Calculated properties

Na11Mn8(AsO4)As8 in P2; r²SCAN; formation energy: -0.94 eV per atom
Sr2CoO2Br2 in I4/mmm; r²SCAN; formation energy: -2.26 eV per atom
beryllium titanium nitride (BeTiN2) in P3m1, No. 156; r2SCANh; formation energy: -1.46 eV per atom
sodium thallium sulfide (NaTlS2) in P63/mmc, No. 194; r²SCAN; formation energy: -0.66 eV per atom
iron bromide (FeBr3) in Pnnm, No. 58; r2SCAN+U+rVV10; formation energy: -0.60 eV per atom; vs lab value: FeBr3 (R-3): formation enthalpy = -64.1 kcal/mol, or -0.695 eV/atom (298 K)
intermetallic Gd2ReRu3 in P63/mmc, No. 194; r²SCAN; formation energy: -0.23 eV per atom
rosiaite-type MnSb2O6; r2SCAN+U+rVV10; formation energy: -1.76 eV per atom
Hg2HfI5Cl in P1, No. 1; vdW-DF3-opt2; formation energy: -0.70 eV per atom
cubic perovskite RbPbCl3; r2SCAN+rVV10; formation energy: -1.73 eV per atom
niobium molybdenum germanide (Nb2MoGe2) in P4/mbm, No. 127, non-spin-polarized; r²SCAN; formation energy: -0.33 eV per atom
lithium beryllium boride (Li3Be2B4) in C2/m, No. 12; GGA-PBE; formation energy: -0.11 eV per atom
tetragonal WB; r²SCAN; formation energy: -0.38 eV per atom; vs lab value: formation enthalpy = -0.343 eV/atom (tetragonal, 298 K)
LiMgScIrO6 in R3, No. 146; r²SCAN; formation energy: -2.16 eV per atom
Ti3Co2H10 in I4/mmm; r²SCAN; formation energy: -0.25 eV per atom
intermetallic Pd2AgSn6 in Immm, No. 71; r²SCAN; formation energy: -0.17 eV per atom
Na2Rh(OH)6 in P-1, No. 2; r2SCAN+rVV10; formation energy: -1.24 eV per atom
sodium aluminum sulfide (NaAlS2) in I-4m2, No. 119; r2SCANh; formation energy: -1.37 eV per atom
Cu3CoGe4O12 in Im-3, No. 204; r²SCAN; formation energy: -1.31 eV per atom
hafnium vanadium fluoride (HfVF6) in Fm-3m, No. 225; r2SCAN+rVV10; formation energy: -3.69 eV per atom
sodium barium germanide (Na2BaGe4) in P1, No. 1; r²SCAN; formation energy: -0.30 eV per atom
GdBi2O4(IO3) in Cm, No. 8; r2SCAN+rVV10; formation energy: -1.63 eV per atom
LiTaPt2 in Cm; r²SCAN; formation energy: -0.59 eV per atom
Pb3Te2Se in Imm2, No. 44; r2SCAN+rVV10; formation energy: -0.54 eV per atom
Cd3O(OH)4 in P-3m1, No. 164; r2SCAN+D3; formation energy: -1.18 eV per atom
HgHCl in P4/nmm, No. 129; rev-vdW-DF2; formation energy: -0.30 eV per atom
intermetallic SrAuBi in P63mc, No. 186; r²SCAN; formation energy: -0.85 eV per atom
Eu2Os2I in P63/mmc; r2SCAN+rVV10; formation energy: -0.61 eV per atom
V2Pt in Cmcm; GGA-PBE; formation energy: -0.29 eV per atom
RuGa3 in P42/mnm; GGA-PBE; formation energy: -0.37 eV per atom
iron niobium chloride (FeNbCl6) in C2, No. 5; r2SCAN+U+rVV10; formation energy: -1.37 eV per atom
BaPtBi in P-6m2; r²SCAN; formation energy: -0.89 eV per atom
intermetallic Hf4Fe2In3Sn2 in P2/m, No. 10; r²SCAN; formation energy: -0.24 eV per atom